DFT results

Crystal, System, Theory, Remark, 298 K enthalpy referenced to the isolated reactants [kJ mol⁻¹]
product complex of Zr(N(CH3)2)4 + N2H4 → Zr(N(CH3)2)3(NH2NH) + HN(CH3)2 (gas-phase protolysis), calculated as a singlet, ωB97M-V//ωB97X-D3(BJ), not checked against measurements, -91.6